DFT results

a-Si₀.₆₈Ca₀.₂₆Mg₀.₀₆O₁.₆₈ by r2SCAN meta-GGA (remark: a learned potential made the glass) -> zero-frequency dielectric constant 6.585
a-Ti₀.₃₈Zr₀.₂₈Y₀.₂₁Lu₀.₁₃O₁.₈₃ by r2SCAN meta-GGA (remark: a learned potential made the glass) -> zero-frequency dielectric constant 25.030